Calculated properties

According to r2SCAN and r2SCAN+rVV10, monoclinic Al4P6S18 [C2, No. 5] has a frequency of the highest polar LO mode of 638 cm-1.
According to r2SCAN, tetragonal ScCuOTe [P4/nmm, No. 129] has an rms displacement of Te along c at 298 K of 0.094 Å and a root mean square atomic displacement (Te, ⊥ c, 298 K) of 0.111 Å.